Simulation summary

Task: estimate the rVV10 result for a neutral Te vacancy defect (site 5 of 7) in Se1 Te7 V3 W1 in Cm (36-atom cell) (remark: doubtful: it relaxed to a cell whose proportions differ from the given one's by over 8%).
Answer: electronic density of states near the Fermi level (within about 0.4 eV) 0.481 states/eV per atom, spin polarization P close to the Fermi level 6.65 %, net spin magnetisation per cell 10.76 μ_B and largest on-site spin moment 1.647 μ_B